Task: estimate the CCSD(T)//ωB97X-D3(BJ) result for the gas-phase dissociation 1,3-C4F6 → CF2CFCFCF + F (parent molecule: hexafluoro-1,3-butadiene) (remark: not checked against measurements).
Answer: energy required to break the bond at T = 0 K 5.46 eV

Task: estimate the CCSD(T)//ωB97X-D3(BJ) result for O atom loss from gaseous RuO(OH) to form Ru(OH) (remark: not checked against measurements; some of this molecule's thresholds have a large triples correction; a ground state's spin is unsure).
Answer: energy required to break the bond at T = 0 K 5.55 eV

Q: What does r²SCAN-D4//ωB97X-D3(BJ) give for H atom loss from gaseous AsH2Cl to form AsHCl (remark: not checked against measurements)?
A: The energy required to break the bond at T = 0 K is 2.85 eV.

Q: What does PBE0-D3(BJ)//ωB97X-D3(BJ) give for the gas-phase dissociation Hf(OMe)4 → Hf(OMe)3 + OCH3 (remark: not checked against measurements)?
A: The energy required to break the bond at T = 0 K is 4.87 eV.

Task: estimate the CCSD(T)//ωB97X-D3(BJ) result for the gas-phase dissociation AlCl(NMe2) → Al(NMe2) + Cl (remark: not checked against measurements).
Answer: energy required to break the bond at T = 0 K 3.29 eV

Task: estimate the ωB97M-V//ωB97X-D3(BJ) result for Cl atom loss from gaseous PFCl to form PF (remark: not checked against measurements).
Answer: energy required to break the bond at T = 0 K 3.60 eV

Q: What does r²SCAN-D4//ωB97X-D3(BJ) give for F atom loss from gaseous MnF3 to form MnF2 (remark: not checked against measurements)?
A: The energy required to break the bond at T = 0 K is 3.61 eV.

Task: estimate the PBE0-D3(BJ)//ωB97X-D3(BJ) result for the reaction SiH3(OH)(g) → SiH3(g) + OH(g) (remark: not checked against measurements).
Answer: energy required to break the bond at T = 0 K 5.01 eV

Task: estimate the PBE0-D3(BJ)//ωB97X-D3(BJ) result for the gas-phase dissociation BMe2(OAc) → BMe2 + OAc (remark: not checked against measurements).
Answer: energy required to break the bond at T = 0 K 5.48 eV

Q: What does B2GP-PLYP-D3(BJ)//ωB97X-D3(BJ) give for the reaction Mo(CO)(PF3)(g) → Mo(PF3)(g) + CO(g) (remark: not checked against measurements; a ground state's spin is unsure)?
A: The energy required to break the bond at T = 0 K is 2.11 eV.

Q: What does ωB97M-V//ωB97X-D3(BJ) give for the gas-phase dissociation Y(OMe)2 → Y(OMe) + OCH3 (remark: not checked against measurements)?
A: The energy required to break the bond at T = 0 K is 4.27 eV.

Q: What does r²SCAN-D4//ωB97X-D3(BJ) give for the gas-phase dissociation n-C3F7 → C3F6 + F (parent molecule: heptafluoropropyl radical) (remark: not checked against measurements)?
A: The energy required to break the bond at T = 0 K is 2.72 eV.